amorphous InGaZnO_x (In/Ga/Zn molar ratio 1/1/2), Zn atom (neighbours O at 1.89, 1.98, 2.04 and 2.07 Å; nearest metal Ga at 2.70 Å; 3.66 Å from the defect) at an O vacancy (charge +2; the missing O was bonded to 2 In and 1 Ga; nearest metals In at 2.3 Å, In at 2.3 Å, Ga at 3.2 Å, Ga at 3.3 Å and Ga at 3.3 Å) / r2SCAN (remark: such values missed their lab check; a learned potential made the glass; includes a lasting rearrangement of the glass) / QCC C_Q for Zn-67 -24.8 MHz / electric-field-gradient (EFG) asymmetry η 0.67
amorphous Ga-Zn mixed oxide with a molar Ga-to-Zn ratio of 1:5, Zn atom (neighbours O at 1.93, 1.95 and 1.97 Å; H at 1.69 Å; nearest metal Zn at 2.63 Å; 1.69 Å from the defect) at interstitial H (charge -1; as H on metal; nearest metals Zn at 1.7 Å, Zn at 2.0 Å, Zn at 2.4 Å, Zn at 2.5 Å and Zn at 2.9 Å) / r2SCAN (remark: such values missed their lab check; a learned potential made the glass; usually not the lowest form at this charge) / QCC C_Q for Zn-67 -6.0 MHz / electric-field-gradient (EFG) asymmetry η 0.84
amorphous In-Zn oxide (In:Zn = 1:5), Zn atom (bonded to 5 O; 2.79 Å from the defect) at interstitial H (charge +1; as a hydroxyl; nearest metals Zn at 2.3 Å, Zn at 2.4 Å, Zn at 2.6 Å, Zn at 2.7 Å and Zn at 2.8 Å) / r2SCAN (remark: such values missed their lab check; a learned potential made the glass; includes a lasting rearrangement of the glass) / QCC C_Q for Zn-67 9.0 MHz / electric-field-gradient (EFG) asymmetry η 0.86
amorphous In-Ga-Zn oxide (In:Ga:Zn = 2:3:1), Zn atom (bonded to 4 O; 3.92 Å from the defect) at an O vacancy with one H 3.9 Å away (charge -1; as H on metal; the missing O was bonded to 1 In, 2 Ga and 1 Zn; the metals nearest to the vacant site are Zn at 1.5 Å, Ga at 1.8 Å, Ga at 2.1 Å, Zn at 2.6 Å and In at 3.6 Å) / HSE06 on r²SCAN geometries (remark: such values missed their lab check; a learned potential made the glass; metals trap two of the electrons, and in HSE06 such forms are almost never as stable as charge +1) / QCC C_Q for Zn-67 18.3 MHz
amorphous InGaZnO_x (In/Ga/Zn molar ratio 2/1/3), Zn atom (bonded to 4 O at 1.92 to 2.06 Å), pristine structure from quench run 7 / LAK on r²SCAN geometries (remark: such values missed their lab check; a learned potential made the glass) / QCC C_Q for Zn-67 24.6 MHz
amorphous In-Ga-Zn oxide (In:Ga:Zn = 1:3:6), Zn atom (bonded to 5 O; 3.51 Å from the defect) at an O vacancy holding one H (charge -1; as H on metal; the missing O was bonded to 1 Ga and 2 Zn; nearest metals Ga at 1.8 Å, Zn at 1.9 Å, Zn at 2.5 Å, Ga at 2.9 Å and Zn at 3.4 Å) / LAK on r²SCAN geometries (remark: such values missed their lab check; a learned potential made the glass; it may ionize in a larger cell; metals trap two of the electrons, and in HSE06 such forms are almost never as stable as charge +1) / QCC C_Q for Zn-67 17.9 MHz
amorphous Ga-Zn mixed oxide with a molar Ga-to-Zn ratio of 1:1, Zn atom (bonded to 4 O; 3.68 Å from the defect) at interstitial H (charge -1; as H on metal; nearest metals Zn at 1.6 Å, Zn at 1.7 Å, Ga at 2.8 Å, Ga at 3.3 Å and Zn at 3.4 Å) / LAK on r²SCAN geometries (remark: such values missed their lab check; a learned potential made the glass; usually not the lowest form at this charge; includes a lasting rearrangement of the glass) / QCC C_Q for Zn-67 24.8 MHz
amorphous InGaZnO_x (In/Ga/Zn molar ratio 5/1/6), Zn atom (bonded to 4 O; 3.79 Å from the defect) at an O vacancy with one H 2.5 Å away (charge -1; as H on metal; the missing O was bonded to 3 In; the metals nearest to the vacant site are In at 1.9 Å, In at 2.2 Å, In at 2.4 Å, In at 2.5 Å and Ga at 3.6 Å) / r2SCAN (remark: such values missed their lab check; a learned potential made the glass; it may ionize in a larger cell; metals trap two of the electrons, and in HSE06 such forms are almost never as stable as charge +1; includes a lasting rearrangement of the glass) / QCC C_Q for Zn-67 -14.0 MHz / electric-field-gradient (EFG) asymmetry η 0.65
amorphous InGaZnO_x (In/Ga/Zn molar ratio 2/1/1), Zn atom (bonded to 5 O; 2.62 Å from the defect) at an O vacancy with one H 3.7 Å away (charge -1; as H on metal; the missing O was bonded to 1 In, 1 Ga and 1 Zn; the metals nearest to the vacant site are In at 2.2 Å, In at 2.6 Å, Ga at 3.3 Å, Zn at 3.6 Å and Ga at 3.8 Å) / HSE06 on r²SCAN geometries (remark: such values missed their lab check; a learned potential made the glass; it may ionize in a larger cell; metals trap two of the electrons, and in HSE06 such forms are almost never as stable as charge +1; includes a lasting rearrangement of the glass) / QCC C_Q for Zn-67 22.3 MHz
amorphous In-Zn mixed oxide with a molar In-to-Zn ratio of 1:1, Zn atom (bonded to 4 O; 3.44 Å from the defect) at interstitial H (charge -1; as a hydroxyl; nearest metals Zn at 2.5 Å, Zn at 2.6 Å, Zn at 2.7 Å, In at 2.9 Å and Zn at 3.2 Å) / HSE06 on r²SCAN geometries (remark: such values missed their lab check; a learned potential made the glass; it may ionize in a larger cell; metals trap two of the electrons, and in HSE06 such forms are almost never as stable as charge +1) / QCC C_Q for Zn-67 14.3 MHz
amorphous InGaZnO_x (In/Ga/Zn molar ratio 1/1/4), Zn atom (bonded to 4 O at 1.91 to 2.05 Å), pristine structure from quench run 5 / LAK on r²SCAN geometries (remark: such values missed their lab check; a learned potential made the glass) / QCC C_Q for Zn-67 -17.1 MHz
amorphous In-Zn mixed oxide with a molar In-to-Zn ratio of 2:1, Zn atom (bonded to 4 O; 2.31 Å from the defect) at an O vacancy holding two H (charge +2; as one H on metal and a hydroxyl; the missing O was bonded to 1 In and 2 Zn; nearest metals Zn at 1.7 Å, In at 2.1 Å, Zn at 2.5 Å, In at 3.4 Å and In at 3.5 Å) / r2SCAN (remark: such values missed their lab check; a learned potential made the glass; the sign means little, as η is near 1) / QCC C_Q for Zn-67 24.5 MHz / electric-field-gradient (EFG) asymmetry η 0.92
amorphous In-Ga-Zn oxide (In:Ga:Zn = 1:4:1), Zn atom (bonded to 4 O; 3.92 Å from the defect) at interstitial H (charge -1; as a hydroxyl; nearest metals Ga at 2.3 Å, Ga at 2.5 Å, Ga at 2.5 Å, Ga at 2.9 Å and In at 3.3 Å) / LAK on r²SCAN geometries (remark: such values missed their lab check; a learned potential made the glass; metals trap two of the electrons, and in HSE06 such forms are almost never as stable as charge +1; includes a lasting rearrangement of the glass) / QCC C_Q for Zn-67 -15.1 MHz
amorphous InGaZnO_x (In/Ga/Zn molar ratio 2/1/2), Zn atom (bonded to 4 O; 2.36 Å from the defect) at an O vacancy holding two H (charge 0; as two H on metals; the missing O was bonded to 3 In and 1 Zn; nearest metals In at 2.0 Å, Zn at 2.1 Å, In at 2.2 Å, In at 2.3 Å and Zn at 3.6 Å) / r2SCAN (remark: such values missed their lab check; a learned potential made the glass) / QCC C_Q for Zn-67 -22.7 MHz / electric-field-gradient (EFG) asymmetry η 0.62
amorphous InGaZnO_x (In/Ga/Zn molar ratio 1/3/2), Zn atom (bonded to 4 O; 3.67 Å from the defect) at an O vacancy (charge +2; the missing O was bonded to 2 Ga and 1 Zn; nearest metals Ga at 1.9 Å, Zn at 2.6 Å, Ga at 2.6 Å, Ga at 3.3 Å and Zn at 3.4 Å) / r2SCAN (remark: such values missed their lab check; a learned potential made the glass) / QCC C_Q for Zn-67 -17.8 MHz / electric-field-gradient (EFG) asymmetry η 0.88
amorphous Ga-Zn oxide (Ga:Zn = 1:2), Zn atom (bonded to 4 O at 1.92 to 2.08 Å), defect-free, quenched sample 3 / r²SCAN with semicore states (remark: such values missed their lab check; a learned potential made the glass) / QCC C_Q for Zn-67 20.4 MHz
amorphous In-Zn mixed oxide with a molar In-to-Zn ratio of 1:3, Zn atom (bonded to 4 O; 3.23 Å from the defect) at interstitial H (charge +1; as a hydroxyl; nearest metals Zn at 2.3 Å, Zn at 2.4 Å, In at 2.7 Å, Zn at 2.9 Å and Zn at 3.2 Å) / LAK on r²SCAN geometries (remark: such values missed their lab check; a learned potential made the glass; includes a lasting rearrangement of the glass) / QCC C_Q for Zn-67 -15.4 MHz
amorphous InGaZnO_x (In/Ga/Zn molar ratio 10/1/1), Zn atom (bonded to 5 O; to 4 O without the defect; 3.98 Å from the defect) at interstitial H (charge -1; as H on metal; nearest metals In at 1.9 Å, In at 2.1 Å, Ga at 2.3 Å, Ga at 2.6 Å and In at 2.8 Å) / HSE06 on r²SCAN geometries (remark: such values missed their lab check; a learned potential made the glass; usually not the lowest form at this charge) / QCC C_Q for Zn-67 23.4 MHz
InGaZnO4 in a low-density amorphous state at 5.53 g/cm³, Zn atom (bonded to 4 O; 3.24 Å from the defect) at an O vacancy with one H 3.2 Å away (charge -1; as H on metal; the missing O was bonded to 3 In and 1 Ga; the metals nearest to the vacant site are Zn at 1.4 Å, In at 1.8 Å, In at 2.3 Å, Ga at 3.0 Å and Ga at 3.5 Å) / LAK on r²SCAN geometries (remark: such values missed their lab check; a learned potential made the glass; metals trap two of the electrons, and in HSE06 such forms are almost never as stable as charge +1; includes a lasting rearrangement of the glass) / QCC C_Q for Zn-67 -22.2 MHz
amorphous In-Ga-Zn oxide (In:Ga:Zn = 1:2:1), Zn atom (neighbours O at 1.95, 1.99, 2.13 and 2.28 Å; H at 1.69 Å; nearest metal Ga at 2.79 Å; 1.69 Å from the defect) at interstitial H (charge -1; as H on metal; nearest metals Zn at 1.7 Å, Ga at 1.9 Å, Zn at 2.4 Å, Ga at 2.5 Å and In at 3.4 Å) / r2SCAN (remark: such values missed their lab check; a learned potential made the glass; usually not the lowest form at this charge) / QCC C_Q for Zn-67 19.8 MHz / electric-field-gradient (EFG) asymmetry η 0.71
amorphous Ga-Zn oxide (Ga:Zn = 2:1), Zn atom (bonded to 4 O; 3.85 Å from the defect) at an O vacancy (charge +2; the missing O was bonded to 2 Ga and 1 Zn; nearest metals Zn at 1.9 Å, Ga at 2.5 Å, Ga at 2.8 Å, Ga at 2.8 Å and Ga at 3.2 Å) / r2SCAN (remark: such values missed their lab check; a learned potential made the glass) / QCC C_Q for Zn-67 -22.8 MHz / electric-field-gradient (EFG) asymmetry η 0.24
amorphous In-Ga-Zn oxide (In:Ga:Zn = 3:2:1), Zn atom (bonded to 4 O; 2.84 Å from the defect) at an O vacancy holding two H (charge +2; as one H on metal and a hydroxyl; the missing O was bonded to 2 In and 1 Ga; nearest metals In at 2.0 Å, In at 2.1 Å, Ga at 2.8 Å, Ga at 3.0 Å and Ga at 3.4 Å) / HSE06 on r²SCAN geometries (remark: such values missed their lab check; a learned potential made the glass; the sign means little, as η is near 1) / QCC C_Q for Zn-67 22.7 MHz
amorphous In-Zn mixed oxide with a molar In-to-Zn ratio of 1:2, Zn atom (bonded to 4 O; 2.24 Å from the defect) at interstitial H (charge -1; as a hydroxyl; nearest metals Zn at 2.2 Å, Zn at 2.2 Å, Zn at 2.6 Å, In at 2.7 Å and In at 2.9 Å) / HSE06 on r²SCAN geometries (remark: such values missed their lab check; a learned potential made the glass; it may ionize in a larger cell; metals trap two of the electrons, and in HSE06 such forms are almost never as stable as charge +1) / QCC C_Q for Zn-67 22.2 MHz
amorphous InGaZnO_x (In/Ga/Zn molar ratio 5/1/3), Zn atom (bonded to 4 O at 1.97 to 2.04 Å), pristine structure from quench run 5 / LAK on r²SCAN geometries (remark: such values missed their lab check; a learned potential made the glass; the sign means little, as η is near 1) / QCC C_Q for Zn-67 9.8 MHz